Simulation summary

crystal  system  functional  remark  result
Sb on Ta's site in amorphous TaC  mean over sites  r²SCAN  a learned potential made the glass  q_Bader(Sb) 0.30 e; Bader volume of Sb 19.5 Å3; magnetic moment per Sb atom 0 μB; minimum interatomic distance to Sb 2.43 Å
gallium antimonide GaSb  V_Sb–Ga_Sb center, defect charge of -1  r²SCAN  -  average Bader charge of 2 Sb atoms 5.7 Å from the defect center -0.33 e; average Bader charge of 2 Sb atoms 6.4 Å from the defect center -0.32 e
surface-hydroxylated m-HfO2(-111) (2.3 OH_t and 2.3 OH_br per nm²)  Sb atom (in C4H12N2Sb; bonded to 2 N, and to O of the surface) of the adsorbed product of the step O-H* + Sb(NMe2)3 → O-Sb(NMe2)2* + HNMe2, at a coverage of 0.76/nm²  r2SCAN on r2SCAN+rVV10 geometries  the product may have lower forms  ground-state QTAIM charge of Sb 1.66 e